CpH(ads) → Cp(ads) + H(ads) on Ir(111); harmonic transition-state theory on r2SCAN+rVV10//rev-vdW-DF2 (remark: the same calculation in rev-vdW-DF2 missed its lab check on barriers); base-10 logarithm of the forward reaction rate constant in s⁻¹ at 200 °C: 8.8; base-10 logarithm of the forward reaction rate constant in s⁻¹ at 300 °C: 9.6; base-10 logarithm of the forward reaction rate constant in s⁻¹ at 400 °C: 10.2; log10(k_rev/s⁻¹) at 300 °C, per site at unit coverages: 4.3; log10 of the reactive sticking probability at 300 °C: 0.0
reaction ScCp2* + H* → Sc(Cp)* + CpH* on Al/Sc-terminated Al3Sc(111); harmonic transition-state theory on RPBE//rev-vdW-DF2 (remark: only an estimate, as no saddle converged); log10 of the forward rate constant in site⁻¹ s⁻¹ at 200 °C and unit coverages: -1.3; log10 of the forward rate constant in site⁻¹ s⁻¹ at 300 °C and unit coverages: 1.2; log10 of the forward rate constant in site⁻¹ s⁻¹ at 400 °C and unit coverages: 3.0; log10(k_rev/s⁻¹) at 300 °C, per site at unit coverages: 7.6
surface reaction CH3CH2OH(ads) + F(ads) → CH3CH2O(ads) + HF(ads) on Rh(111); harmonic transition-state theory on RPBE//rev-vdW-DF2 (remark: a lower minimum lies just before the saddle); log10 of the forward rate constant in site⁻¹ s⁻¹ at 200 °C and unit coverages: 13.0; log10 of the forward rate constant in site⁻¹ s⁻¹ at 300 °C and unit coverages: 13.1; log10 of the forward rate constant in site⁻¹ s⁻¹ at 400 °C and unit coverages: 13.1
Ti(NH)I2* → TiI2* + NH* on N/Ti-terminated TiN(100); harmonic transition-state theory on optB88-vdW//rev-vdW-DF2 (remark: the same calculation in rev-vdW-DF2 missed its lab check on barriers; the saddle has no imaginary mode on a rigid slab); base-10 logarithm of the forward reaction rate constant in s⁻¹ at 200 °C: -13.9; base-10 logarithm of the forward reaction rate constant in s⁻¹ at 300 °C: -9.2; base-10 logarithm of the forward reaction rate constant in s⁻¹ at 400 °C: -5.9; log10(k_rev/s⁻¹) at 300 °C, per site at unit coverages: 7.9
reaction tmm* → CH2C(CH)CH2* + H* on Si-terminated tetragonal MoSi2(112), tmm: trimethylenemethane; harmonic transition-state theory on RPBE//rev-vdW-DF2; base-10 logarithm of the forward reaction rate constant in s⁻¹ at 200 °C: -1.0; base-10 logarithm of the forward reaction rate constant in s⁻¹ at 300 °C: 1.4; base-10 logarithm of the forward reaction rate constant in s⁻¹ at 400 °C: 3.1; log10(k_rev/s⁻¹) at 300 °C, per site at unit coverages: 3.9
dissociation of adsorbed Al(CH3) into adsorbed Al and CH3 on the Co(0001) surface; harmonic transition-state theory on RPBE//rev-vdW-DF2; base-10 logarithm of the forward reaction rate constant in s⁻¹ at 200 °C: -5.3; base-10 logarithm of the forward reaction rate constant in s⁻¹ at 300 °C: -2.4; base-10 logarithm of the forward reaction rate constant in s⁻¹ at 400 °C: -0.3; log10(k_rev/s⁻¹) at 300 °C, per site at unit coverages: 8.2
reaction Nb(CO)* → Nb* + CO* on Si-terminated NbSi2(10-12); harmonic transition-state theory on r2SCAN+rVV10//rev-vdW-DF2 (remark: the same calculation in rev-vdW-DF2 missed its lab check on barriers; the surface itself rearranges); base-10 logarithm of the forward reaction rate constant in s⁻¹ at 200 °C: 4.0; base-10 logarithm of the forward reaction rate constant in s⁻¹ at 300 °C: 5.7; base-10 logarithm of the forward reaction rate constant in s⁻¹ at 400 °C: 6.9; log10(k_rev/s⁻¹) at 300 °C, per site at unit coverages: 7.5
the reaction Ru(EtCp)* → Ru* + (EtCp)* on Ru(0001); harmonic transition-state theory on optB88-vdW//rev-vdW-DF2 (remark: the same calculation in rev-vdW-DF2 missed its lab check on barriers; DFT didn't follow the whole path); base-10 logarithm of the forward reaction rate constant in s⁻¹ at 200 °C: 1.2; base-10 logarithm of the forward reaction rate constant in s⁻¹ at 300 °C: 3.1; base-10 logarithm of the forward reaction rate constant in s⁻¹ at 400 °C: 4.4; log10(k_rev/s⁻¹) at 300 °C, per site at unit coverages: 4.5
the reaction SiCl2* → SiCl* + Cl* on Si-terminated NiSi2(111); harmonic transition-state theory on rev-vdW-DF2 (remark: this method missed its lab check on barriers); base-10 logarithm of the forward reaction rate constant in s⁻¹ at 200 °C: 10.7; base-10 logarithm of the forward reaction rate constant in s⁻¹ at 300 °C: 11.0; base-10 logarithm of the forward reaction rate constant in s⁻¹ at 400 °C: 11.2; log10(k_rev/s⁻¹) at 300 °C, per site at unit coverages: 8.7; log10 of the reactive sticking probability at 300 °C: 0.0
cleavage of adsorbed CH3F into adsorbed CH3 and one F adatom on the Si-terminated (021) face of TiSi2 in the C49 structure (lattice constants ordered a < c < b); harmonic transition-state theory on rev-vdW-DF2 (remark: this method missed its lab check on barriers); base-10 logarithm of the forward reaction rate constant in s⁻¹ at 200 °C: 4.1; base-10 logarithm of the forward reaction rate constant in s⁻¹ at 300 °C: 5.5; base-10 logarithm of the forward reaction rate constant in s⁻¹ at 400 °C: 6.6; log10(k_rev/s⁻¹) at 300 °C, per site at unit coverages: -14.4; log10 of the reactive sticking probability at 300 °C: -7.0
dissociation step *SiHCH3 → *CH3 + *SiH on the (111) facet of Ni; harmonic transition-state theory on rev-vdW-DF2 (remark: this method missed its lab check on barriers); base-10 logarithm of the forward reaction rate constant in s⁻¹ at 200 °C: 1.6; base-10 logarithm of the forward reaction rate constant in s⁻¹ at 300 °C: 3.5; base-10 logarithm of the forward reaction rate constant in s⁻¹ at 400 °C: 4.8; log10(k_rev/s⁻¹) at 300 °C, per site at unit coverages: 7.6
fragmentation SiHOCH3(a) → CH3O(a) + SiH(a) on (210)-oriented HfSi with silicon termination (axis convention b < c < a); harmonic transition-state theory on rev-vdW-DF2 (remark: this method missed its lab check on barriers); base-10 logarithm of the forward reaction rate constant in s⁻¹ at 200 °C: 9.2; base-10 logarithm of the forward reaction rate constant in s⁻¹ at 300 °C: 9.9; base-10 logarithm of the forward reaction rate constant in s⁻¹ at 400 °C: 10.5; log10(k_rev/s⁻¹) at 300 °C, per site at unit coverages: 9.7
reaction dmap* → CH3N(CH3)CH2CH(CH2)O* + H* on Al-terminated θ-CuAl2(001), dmap: 1-dimethylamino-2-propoxide; harmonic transition-state theory on r2SCAN+rVV10//rev-vdW-DF2 (remark: the same calculation in rev-vdW-DF2 missed its lab check on barriers); base-10 logarithm of the forward reaction rate constant in s⁻¹ at 200 °C: -2.5; base-10 logarithm of the forward reaction rate constant in s⁻¹ at 300 °C: 0.2; base-10 logarithm of the forward reaction rate constant in s⁻¹ at 400 °C: 2.1
reaction Al(CH3CH(CH2)CH3)2* → Al(CH3CH(CH2)CH3)* + CH3CH(CH2)CH3* on Al-terminated Al3Ti(110); harmonic transition-state theory on optB88-vdW//rev-vdW-DF2 (remark: the same calculation in rev-vdW-DF2 missed its lab check on barriers; no saddle was found on the path); base-10 logarithm of the forward reaction rate constant in s⁻¹ at 200 °C: 12.4; base-10 logarithm of the forward reaction rate constant in s⁻¹ at 300 °C: 12.5; base-10 logarithm of the forward reaction rate constant in s⁻¹ at 400 °C: 12.6; log10(k_rev/s⁻¹) at 300 °C, per site at unit coverages: 12.4
bond scission in MoO2(NH3)Cl* to give MoO2Cl* and NH3* on a β-Mo2N(001) slab terminated by Mo and N atoms; harmonic transition-state theory on RPBE//rev-vdW-DF2 (remark: DFT didn't follow the whole path); base-10 logarithm of the forward reaction rate constant in s⁻¹ at 200 °C: 10.0; base-10 logarithm of the forward reaction rate constant in s⁻¹ at 300 °C: 10.4; base-10 logarithm of the forward reaction rate constant in s⁻¹ at 400 °C: 10.7
dissociation of adsorbed Ta(CH3)3Cl into adsorbed Ta(CH3)2Cl and CH3 on the Al-terminated Al3Ta(110) surface; harmonic transition-state theory on r2SCAN+rVV10//rev-vdW-DF2 (remark: the same calculation in rev-vdW-DF2 missed its lab check on barriers); base-10 logarithm of the forward reaction rate constant in s⁻¹ at 200 °C: 6.3; base-10 logarithm of the forward reaction rate constant in s⁻¹ at 300 °C: 7.7; base-10 logarithm of the forward reaction rate constant in s⁻¹ at 400 °C: 8.6; log10(k_rev/s⁻¹) at 300 °C, per site at unit coverages: 8.5
the reaction CH3C* + O* → CH2C* + OH* on Mo(321); harmonic transition-state theory on optB88-vdW//rev-vdW-DF2 (remark: the same calculation in rev-vdW-DF2 missed its lab check on barriers); log10 of the forward rate constant in site⁻¹ s⁻¹ at 200 °C and unit coverages: 0.6; log10 of the forward rate constant in site⁻¹ s⁻¹ at 300 °C and unit coverages: 2.8; log10 of the forward rate constant in site⁻¹ s⁻¹ at 400 °C and unit coverages: 4.3; log10(k_rev/s⁻¹) at 300 °C, per site at unit coverages: 4.6
surface dissociation step C2H6(ad) → 2 CH3(ad) on copper(111); harmonic transition-state theory on optB88-vdW//rev-vdW-DF2 (remark: the same calculation in rev-vdW-DF2 missed its lab check on barriers); base-10 logarithm of the forward reaction rate constant in s⁻¹ at 200 °C: -18.1; base-10 logarithm of the forward reaction rate constant in s⁻¹ at 300 °C: -12.9; base-10 logarithm of the forward reaction rate constant in s⁻¹ at 400 °C: -9.3; log10(k_rev/s⁻¹) at 300 °C, per site at unit coverages: -1.3; log10 of the reactive sticking probability at 300 °C: -24.4
*N(CH3)3 → *CH3N(CH2)CH3 + *H over W(110); harmonic transition-state theory on optB88-vdW//rev-vdW-DF2 (remark: the same calculation in rev-vdW-DF2 missed its lab check on barriers); base-10 logarithm of the forward reaction rate constant in s⁻¹ at 200 °C: 7.0; base-10 logarithm of the forward reaction rate constant in s⁻¹ at 300 °C: 8.0; base-10 logarithm of the forward reaction rate constant in s⁻¹ at 400 °C: 8.6; log10(k_rev/s⁻¹) at 300 °C, per site at unit coverages: 0.9; log10 of the reactive sticking probability at 300 °C: 0.0
dissociation of adsorbed SiBr2I into SiBrI* and Br* on Si-terminated t-WSi2(112) (tetragonal); harmonic transition-state theory on RPBE//rev-vdW-DF2 (remark: the saddle is mainly another motion than the bond's breaking); base-10 logarithm of the forward reaction rate constant in s⁻¹ at 200 °C: 8.0; base-10 logarithm of the forward reaction rate constant in s⁻¹ at 300 °C: 8.7; base-10 logarithm of the forward reaction rate constant in s⁻¹ at 400 °C: 9.2; log10(k_rev/s⁻¹) at 300 °C, per site at unit coverages: 5.4
the reaction SiI2OH* → SiI2* + OH* on Ru/Si-terminated CsCl-type RuSi(110); harmonic transition-state theory on rev-vdW-DF2 (remark: this method missed its lab check on barriers); base-10 logarithm of the forward reaction rate constant in s⁻¹ at 200 °C: -0.7; base-10 logarithm of the forward reaction rate constant in s⁻¹ at 300 °C: 1.6; base-10 logarithm of the forward reaction rate constant in s⁻¹ at 400 °C: 3.2; log10(k_rev/s⁻¹) at 300 °C, per site at unit coverages: 11.3
the reaction cyclo[CH(SiH3)CHCHCHCH]* → cyclo[CH(SiH2)CHCHCHCH]* + H* on Si-terminated PtSi(011) (axes b < a < c); harmonic transition-state theory on optB88-vdW//rev-vdW-DF2 (remark: the same calculation in rev-vdW-DF2 missed its lab check on barriers; DFT didn't follow the whole path); base-10 logarithm of the forward reaction rate constant in s⁻¹ at 200 °C: 6.5; base-10 logarithm of the forward reaction rate constant in s⁻¹ at 300 °C: 7.4; base-10 logarithm of the forward reaction rate constant in s⁻¹ at 400 °C: 8.1; log10(k_rev/s⁻¹) at 300 °C, per site at unit coverages: 0.9; log10 of the reactive sticking probability at 300 °C: 0.0
I transfer to the surface, SiI3OC(CH3)(CHC(CH3)(O))* → SiI2OC(CH3)(CHC(CH3)(O))* + I*, on Ni/Si-terminated NiSi(111); harmonic transition-state theory on RPBE//rev-vdW-DF2 (remark: a lower, chelated state may have been missed; the barrier may be too low, as DFT didn't follow the whole path); base-10 logarithm of the forward reaction rate constant in s⁻¹ at 200 °C: 10.1; base-10 logarithm of the forward reaction rate constant in s⁻¹ at 300 °C: 10.5; base-10 logarithm of the forward reaction rate constant in s⁻¹ at 400 °C: 10.8
reaction SiH2Cl2* → SiH2Cl* + Cl* on Si-terminated CoSi2(111) precovered with 6.3 CH2CHCH2 per nm², cell cross-section 1.12 nm^2; harmonic transition-state theory on rev-vdW-DF2 (remark: this method missed its lab check on clean surfaces' barriers; the surface itself rearranges; the layer rearranges into a higher form than its reference, and a lower one may exist; the search may have missed a lower arrangement of the layer; only an estimate, as no saddle converged); base-10 logarithm of the forward reaction rate constant in s⁻¹ at 200 °C: -62.5; base-10 logarithm of the forward reaction rate constant in s⁻¹ at 300 °C: -49.7; base-10 logarithm of the forward reaction rate constant in s⁻¹ at 400 °C: -40.7; log10(k_rev/s⁻¹) at 300 °C, per site at unit coverages: -41.1
decomposition of chemisorbed or physisorbed Rh(CH2CHCH2)(CO)2 to surface-bound Rh(CH2CHCH)(CO)2 and H on Al/Rh-terminated RhAl(110); harmonic transition-state theory on rev-vdW-DF2 (remark: this method missed its lab check on barriers); base-10 logarithm of the forward reaction rate constant in s⁻¹ at 200 °C: 3.2; base-10 logarithm of the forward reaction rate constant in s⁻¹ at 300 °C: 4.9; base-10 logarithm of the forward reaction rate constant in s⁻¹ at 400 °C: 6.2; log10(k_rev/s⁻¹) at 300 °C, per site at unit coverages: 4.0; log10 of the reactive sticking probability at 300 °C: 0.0